r2SCAN+rVV10 predicts that a free-standing (001) slab of monoclinic (P21/c) HfO2 with 6 cation layers (equilibrium in-plane lattice, per-area values based on the as-cut area, adsorbate-free) (remark: the same calculation in HSE06 missed its lab check; the k-mesh can miss a band edge) has an E_vac − E_VBM(bulk) averaged over both surfaces of 8.05 eV.

r2SCAN+rVV10 gives a polar o-phase (Pca21) Hf0.5Zr0.5O2 (111) film with 5 layers of metal ions and vacuum on both sides (polar axis c, Hf and Zr in alternate planes, at +3% biaxial strain, with 1 × (OH⁻ added on the positive face and H⁺ added on the negative face) per 48 Å² cell) (remark: not checked against measurements; sensitive to the arrangement of H; the k-mesh can miss a band edge) an ionization energy (IE) of the surface toward which the polarization points of 6.95 eV, an ionization energy of the negative polar surface of 6.01 eV, an electron affinity of the positive polar surface of 2.70 eV, an electron affinity (negative polarization face) of 1.76 eV and a theoretical bandgap energy (counting any surface states) of 4.25 eV.

r2SCAN+rVV10 gives a free-standing (101) film of 5 cation layers cut from polar orthorhombic (Pca21) ZrO2 (polar axis c, bare, faces named by its polarization as cut) (remark: not checked against measurements; the film left that phase as it relaxed, and what it became depends on the search; the k-mesh can miss a band edge) an ionization energy (IE) of the surface toward which the polarization points of 6.63 eV, an ionization energy of the negative polar surface of 6.63 eV, an electron affinity of the positive polar surface of 2.53 eV, an electron affinity (negative polarization face) of 2.53 eV and a theoretical bandgap energy (counting any surface states) of 4.10 eV.